With DFT (PBEsol), we obtain for monoclinic Ag<sub>3</sub>I<sub>2</sub>ClBr<sub>6</sub> [C2/m, #12] a bulk modulus of 22 GPa.
With MACE-MPA-0 (machine-learned potential), we obtain for tetragonal intermetallic Ba<sub>4</sub>Mg<sub>3</sub>Ag [P4/mmm, #123] a bulk modulus of 18 GPa.
Calculations on tetragonal ordered Hf<sub>2</sub>Ge<sub>0.5</sub>Si<sub>0.5</sub> [P4/mcc, #124] with PET-OMat-S (machine-learned potential) yield a bulk modulus of 134 GPa.
With EAM (force field), we obtain for triclinic intermetallic PtCu<sub>5</sub>Ni [P1, #1] a bulk modulus of 157 GPa.